We ran r2SCAN + transition-state theory on interstitial H in amorphous In-Ga oxide (In:Ga = 1:2) (180-atom sample no. 2) (remark: a learned potential made the glass; not checked against measurements) and found that its ratio of the proton's diffusivity to the deuteron's (at 100 °C) is 2.8, its ratio of the proton's diffusivity to the deuteron's (at 200 °C) is 2.3, its ratio of the proton's diffusivity to the deuteron's (at 300 °C) is 2.0 and its ratio of the proton's diffusivity to the deuteron's (at 400 °C) is 1.8.
When H interstitial in amorphous In-Ga-Zn-O (In:Ga:Zn = 5:1:6) (model 6 (162 atoms/cell)) is calculated with r2SCAN + transition-state theory (remark: a learned potential made the glass; not checked against measurements), the ratio of the proton's diffusivity to the deuteron's (at 100 °C) is 2.1, the ratio of the proton's diffusivity to the deuteron's (at 200 °C) is 1.7, the ratio of the proton's diffusivity to the deuteron's (at 300 °C) is 1.6 and the ratio of the proton's diffusivity to the deuteron's (at 400 °C) is 1.5.
When H interstitial in amorphous In-Ga-Zn-O (In:Ga:Zn = 2:1:1) (model 8 (171 atoms/cell)) is calculated with r2SCAN + transition-state theory (remark: a learned potential made the glass; not checked against measurements), the ratio of the proton's diffusivity to the deuteron's (at 100 °C) is 2.3, the ratio of the proton's diffusivity to the deuteron's (at 200 °C) is 1.9, the ratio of the proton's diffusivity to the deuteron's (at 300 °C) is 1.7 and the ratio of the proton's diffusivity to the deuteron's (at 400 °C) is 1.5.
When a-Ga₂O₃:H_i (model 1 (180 atoms/cell)) is calculated with r2SCAN + transition-state theory (remark: a learned potential made the glass; not checked against measurements), the ratio of the proton's diffusivity to the deuteron's (at 100 °C) is 1.1, the ratio of the proton's diffusivity to the deuteron's (at 200 °C) is 1.1, the ratio of the proton's diffusivity to the deuteron's (at 300 °C) is 1.1 and the ratio of the proton's diffusivity to the deuteron's (at 400 °C) is 1.1.
When H interstitial in amorphous In-Zn-O (In:Zn = 1:1) (model 4 (162 atoms/cell)) is calculated with r2SCAN + transition-state theory (remark: a learned potential made the glass; not checked against measurements), the ratio of the proton's diffusivity to the deuteron's (at 100 °C) is 2.2, the ratio of the proton's diffusivity to the deuteron's (at 200 °C) is 1.9, the ratio of the proton's diffusivity to the deuteron's (at 300 °C) is 1.7 and the ratio of the proton's diffusivity to the deuteron's (at 400 °C) is 1.6.
When H interstitial in amorphous Ga-Zn-O (Ga:Zn = 1:1) (model 7 (162 atoms/cell)) is calculated with r2SCAN + transition-state theory (remark: a learned potential made the glass; not checked against measurements), the ratio of the proton's diffusivity to the deuteron's (at 100 °C) is 1.1, the ratio of the proton's diffusivity to the deuteron's (at 200 °C) is 1.2, the ratio of the proton's diffusivity to the deuteron's (at 300 °C) is 1.2 and the ratio of the proton's diffusivity to the deuteron's (at 400 °C) is 1.3.
When H interstitial defect in amorphous InGaZnO₄, cooling rate = 270 K/ps (model 4 (168 atoms/cell)) is calculated with r2SCAN + transition-state theory (remark: a learned potential made the glass; not checked against measurements), the ratio of the proton's diffusivity to the deuteron's (at 100 °C) is 1.7, the ratio of the proton's diffusivity to the deuteron's (at 200 °C) is 1.7, the ratio of the proton's diffusivity to the deuteron's (at 300 °C) is 1.7 and the ratio of the proton's diffusivity to the deuteron's (at 400 °C) is 1.7.
We ran r2SCAN + transition-state theory on H interstitial in amorphous In-Ga-Zn-O (In:Ga:Zn = 2:1:2) (model 7 (161 atoms/cell)) (remark: a learned potential made the glass; not checked against measurements) and found that its ratio of the proton's diffusivity to the deuteron's (at 100 °C) is 1.6, its ratio of the proton's diffusivity to the deuteron's (at 200 °C) is 1.5, its ratio of the proton's diffusivity to the deuteron's (at 300 °C) is 1.4 and its ratio of the proton's diffusivity to the deuteron's (at 400 °C) is 1.4.
We ran r2SCAN + transition-state theory on H interstitial in amorphous Ga-Zn-O (Ga:Zn = 1:5) (model 5 (150 atoms/cell)) (remark: a learned potential made the glass; not checked against measurements) and found that its ratio of the proton's diffusivity to the deuteron's (at 100 °C) is 2.4, its ratio of the proton's diffusivity to the deuteron's (at 200 °C) is 1.8, its ratio of the proton's diffusivity to the deuteron's (at 300 °C) is 1.6 and its ratio of the proton's diffusivity to the deuteron's (at 400 °C) is 1.5.
When H interstitial in amorphous In-Ga-Zn-O (In:Ga:Zn = 3:1:1) (model 6 (168 atoms/cell)) is calculated with r2SCAN + transition-state theory (remark: a learned potential made the glass; not checked against measurements), the ratio of the proton's diffusivity to the deuteron's (at 100 °C) is 3.9, the ratio of the proton's diffusivity to the deuteron's (at 200 °C) is 2.6, the ratio of the proton's diffusivity to the deuteron's (at 300 °C) is 2.1 and the ratio of the proton's diffusivity to the deuteron's (at 400 °C) is 1.9.
When H interstitial in amorphous In-Ga-Zn-O (In:Ga:Zn = 1:3:2) (model 6 (168 atoms/cell)) is calculated with r2SCAN + transition-state theory (remark: a learned potential made the glass; not checked against measurements), the ratio of the proton's diffusivity to the deuteron's (at 100 °C) is 2.3, the ratio of the proton's diffusivity to the deuteron's (at 200 °C) is 1.8, the ratio of the proton's diffusivity to the deuteron's (at 300 °C) is 1.6 and the ratio of the proton's diffusivity to the deuteron's (at 400 °C) is 1.5.
When interstitial H in amorphous In-Ga-Zn oxide (In:Ga:Zn = 3:2:1) (174-atom sample no. 6) is calculated with r2SCAN + transition-state theory (remark: a learned potential made the glass; not checked against measurements), the ratio of the proton's diffusivity to the deuteron's (at 100 °C) is 2.5, the ratio of the proton's diffusivity to the deuteron's (at 200 °C) is 1.8, the ratio of the proton's diffusivity to the deuteron's (at 300 °C) is 1.5 and the ratio of the proton's diffusivity to the deuteron's (at 400 °C) is 1.3.
We ran r2SCAN + transition-state theory on H interstitial in amorphous In-Zn-O (In:Zn = 1:3) (model 7 (153 atoms/cell)) (remark: a learned potential made the glass; not checked against measurements) and found that its ratio of the proton's diffusivity to the deuteron's (at 100 °C) is 1.6, its ratio of the proton's diffusivity to the deuteron's (at 200 °C) is 1.4, its ratio of the proton's diffusivity to the deuteron's (at 300 °C) is 1.3 and its ratio of the proton's diffusivity to the deuteron's (at 400 °C) is 1.3.
We ran r2SCAN + transition-state theory on interstitial H in amorphous In-Ga-Zn oxide (In:Ga:Zn = 1:2:1) (171-atom sample no. 7) (remark: a learned potential made the glass; not checked against measurements) and found that its ratio of the proton's diffusivity to the deuteron's (at 100 °C) is 2.9, its ratio of the proton's diffusivity to the deuteron's (at 200 °C) is 2.2, its ratio of the proton's diffusivity to the deuteron's (at 300 °C) is 1.9 and its ratio of the proton's diffusivity to the deuteron's (at 400 °C) is 1.7.
We ran r2SCAN + transition-state theory on H interstitial in amorphous Ga-Zn-O (Ga:Zn = 1:2) (model 1 (156 atoms/cell)) (remark: a learned potential made the glass; not checked against measurements) and found that its ratio of the proton's diffusivity to the deuteron's (at 100 °C) is 2.7, its ratio of the proton's diffusivity to the deuteron's (at 200 °C) is 2.2, its ratio of the proton's diffusivity to the deuteron's (at 300 °C) is 1.9 and its ratio of the proton's diffusivity to the deuteron's (at 400 °C) is 1.7.
We ran r2SCAN + transition-state theory on H interstitial in amorphous In-Ga-Zn-O (In:Ga:Zn = 1:3:6) (model 1 (154 atoms/cell)) (remark: a learned potential made the glass; not checked against measurements) and found that its ratio of the proton's diffusivity to the deuteron's (at 100 °C) is 2.2, its ratio of the proton's diffusivity to the deuteron's (at 200 °C) is 1.8, its ratio of the proton's diffusivity to the deuteron's (at 300 °C) is 1.6 and its ratio of the proton's diffusivity to the deuteron's (at 400 °C) is 1.5.